Calculated properties

| compound | symmetry | system | functional | result | lab value |
|---|---|---|---|---|---|
| Gd-Zn-Tl compound GdZnTl | P6$_{3}$/mmc | +1.6% biaxial strain in the (0001) plane | DFT-PBEsol | a 4.753 Å; length of lattice vector c 7.027 Å; D$_{calc}$ 10.32 g/cc; mean NN distance 2.915 Å; shortest center-to-vertex distance in the Tl coordination polyhedron 2.744 Å; longest Tl bond length in the first coordination shell 2.744 Å | - |
| In | Im-3m | - | DFT-PBE | a 3.813 Å; D$_{calc}$ 6.877 g/cc; mean NN distance 3.302 Å; shortest In nearest-neighbor distance 3.302 Å | In (tetragonal, I4/mmm): density 7.29 g/cm³ (calculated from X-ray cell) |